Calculated properties

When Fm-3m Cu(111) on P21/m ZrSe3(001) is calculated with r2SCAN+rVV10 (remark: this method failed a lab check: work of separation), the work per unit area to separate the interface into two free surfaces is 1.18 J m-2.
We ran derived from HSE06 and from an estimate of the branch point (r2SCAN) on Be<sub>2</sub>Si<sub>2</sub>AsP<sub>3</sub> (C2) and found that its shifted charge neutrality level (CNL) relative to the CBM is -1.124 eV.